Calculated properties

According to r2SCAN, Na4SiCN4 in C2/m has a calculated E$_{g}$ (direct) of 1.559 eV.

At the HSE06 level, PdHfSrAs₂ in I4̄m2 (keeping the SrHfNiAs₂ lattice) shows a calculated E$_{g}$ (direct) of 0.295 eV.

At the HSE06 level, orthorhombic ordered In$_{0.4}$Ga$_{0.2}$Al$_{0.4}$N in Imm2 shows a calculated E$_{g}$ (direct) of 2.305 eV.

According to HSE06, full-Heusler AuBa$_{2}$Sb has a calculated E$_{g}$ (direct) of 1.395 eV.

According to HSE12+SOC, rock-salt InN in Fm-3m (+6.75% shear strain between [110] and [001]) has a calculated E$_{g}$ (direct) of 2.034 eV, an energy difference ΔE with respect to the unstrained lattice of 25.22 meV per atom and a stress in shear of 9.675 GPa. In the lab, unstrained InN (P63mc) shows a band gap of 0.7 eV (approximate).

According to LDA, tetragonal ordered Cs$_{1.5}$Rb$_{0.5}$S in P$\bar{4}$m2 (at 0.5 GPa) has a calculated E$_{g}$ (direct) of 1.933 eV.

At the HSE06 level, Ba2ScO3F in P4/nmm shows a calculated E$_{g}$ (direct) of 5.250 eV.

At the r2SCAN+D3(BJ)-ATM level, Ag2ZnGeS4 in I-42m shows a calculated E$_{g}$ (direct) of 1.037 eV. Experiment gives it a band gap of 2.5 eV (tetragonal).